Calculated properties

amorphous InGaZnO4 quenched at 3 K/ps, Ga atom (bonded to 4 O; 3.23 Å from the defect) at interstitial H (charge +1; as a hydroxyl; nearest metals Zn at 2.6 Å, Ga at 2.6 Å, Zn at 2.7 Å, In at 2.8 Å and In at 3.2 Å) | r²SCAN (remark: not checked against measurements; a learned potential made the glass; includes a lasting rearrangement of the glass; without the cell's charged background, about 0.2 eV higher per unit of positive charge; with the core hole its sign may differ) | initial-state gallium 1s core-electron binding energy minus its mean value in the film without defects 0.04 eV | ΔEB(Ga 1s, initial state) with respect to the same site in the defect-free cell 0.08 eV